Computed values

formula & symmetry & system & method & remark & result \\
\hline
NbN & P-6m2 & F migration by the interstitial mechanism, at the highest saddle for diffusion along [001], F next to 3 N and 6 Nb & r²SCAN & - & vibrational energy ħω of F in the fixed host (lower of two modes across the path) 77 meV; vibrational energy ħω of F in the fixed host (higher of two modes across the path) 77 meV \\
Ta₅N₆ & P6₃/mcm, No. 193 & Fᵢ, most stable position, F coordination: 6 N + 2 Ta & r²SCAN & the real crystal is probably full of vacancies, unlike this ideal one & vibrational energy ħω of F in the fixed host (lowest of three modes) 37 meV; vibrational energy ħω of F in the fixed host (middle of three modes) 48 meV; vibrational energy ħω of F in the fixed host (highest of three modes) 60 meV \\